Calculated properties

With DFT-LDA, we obtain for perovskite-type SrTiO3 in which tin replaces 6 of the titanium atoms in 8 formula units (one quasi-random cell, stress-free, space group P21, pseudocubic axes a ≤ b ≤ c) (remark: not checked against measurements; omits the quantum motion that keeps real SrTiO3 non-polar; includes local shifts around the defects) a site-averaged Ti polar displacement δa of 0.000 Å, a mean polar displacement Δ_Ti along b of 0.094 Å, a mean polar off-centring of titanium along the c axis of 0.000 Å and an ionic dipole moment per unit volume from formal charges of 4.0 μC cm⁻².

Calculations on the reaction O-H* + Mo(MeCp)(CO)2(NO) → O-Mo(CO)2(NO)* + MeCpH (Mo(MeCp)(CO)2(NO) = dicarbonyl(methylcyclopentadienyl)(nitrosyl)molybdenum) on amorphous SiO2 with 4.1×10¹⁴ OH/cm² (1.45 nm² cell, gas at 10 Pa) with transition-state theory on ωB97M-V//r2SCAN+rVV10 (remark: not checked against measurements; one patch of a glass that a learned potential made; the slab has a lower form) yield an Arrhenius desorption energy E_des of the gaseous product, T = 250 °C of 0.92 eV and a log10[k_des(product) (s⁻¹)] at 250 °C of 8.8.